Simulation summary

## Au2Sn (001) surface (space group I4/mmm), 12.7 Å thick
r2SCAN+SOC results
remark: doubtful: it includes the strain energy of another functional's geometry
E_surf: 1.0 J/m2

## K2SrZn2S4 (space group C2/m), (010) surface, 6.0 Å film
DFT (r2SCAN) results
CBM depth below vacuum: 0.7 eV

## ReGa3 (space group P42/mnm)
DFT (r2SCAN) results
remark: doubtful: it includes the strain energy of another functional's geometry
heat of formation: -0.1 eV per atom

## Hf2CrIn (110) surface (space group P4/mmm), 11.5 Å thick
DFT (r2SCAN) results
remark: doubtful: the cells may be in different spin or electronic states, so their differences needn't come from the stated change
E_surf: 1.6 J/m2

## V3CoNi2Si3 (space group P3m1), gallium on the silicon site (site 2 of 3), 1-in-12 replacement
DFT (r2SCAN) results
remark: doubtful
density of electronic states g(E) within roughly 0.4 eV on either side of the Fermi level: 0.597 states/eV per atom
spin polarization near the Fermi level: 5.60 %
net spin magnetic moment per cell: 7.307 μB
maximum site-projected spin moment: 1.265 μB

## ordered Ta0.5Nb1.5C (100) surface (space group Pmn21), 7.7 Å thick
DFT-PBEsol results
density of electronic states g(E) within roughly 0.2 eV on either side of the Fermi level: 0.690 states/eV per atom

## Z-phase NbCrN
r2SCAN+SOC results
density of electronic states g(E) within roughly 0.4 eV on either side of the Fermi level: 0.367 states/eV per atom

## CeY2Cd9 (space group Immm)
PET-OMat-S (machine-learned potential) results
average volume per atom: 24 Å^3/atom